Calculated properties

Pt-Ni-Al compound PtNi₅Al₆ [Pmmm], neutral platinum antisite on the aluminum site (PtAl) (next to 6 Al, 6 Ni and 2 Pt), supercell size: 24 atoms by DFT (r2SCAN) → displacement d_max of the most displaced host atom 0.201 angstrom
Ca3AuAl3Ge2 [P31m], neutral B interstitial, 27-atom cell by DFT (r2SCAN) → displacement d_max of the most displaced host atom 0.792 angstrom
La₂RuIrP₂O₂ [P-4m2], neutral nitrogen interstitial (Nᵢ), supercell size: 32 atoms by DFT (r2SCAN) → displacement d_max of the most displaced host atom 0.158 angstrom
RbLiHgF6 [P312], neutral F interstitial, 27-atom cell by DFT (r2SCAN) → displacement d_max of the most displaced host atom 0.585 angstrom